Computed values

Task: estimate the LAK on r2SCAN geometries result for a Zn atom (bonded to 4 O; 3.86 Å from the defect) at an O vacancy holding one H (charge +1; as H on metal; the missing O was bonded to 2 In and 2 Zn; nearest metals Zn at 1.9 Å, Zn at 1.9 Å, In at 2.1 Å, In at 2.5 Å and Zn at 3.7 Å) in amorphous 3:1:1 indium-gallium-zinc oxide (remark: such values missed their lab check; a learned potential made the glass).
Answer: quadrupole coupling C_Q of ⁶⁷Zn 20.5 MHz